Calculated properties

[r2SCAN+U] LiFeF4 [I41md]: mean atomic volume = 10.7 Å³ per atom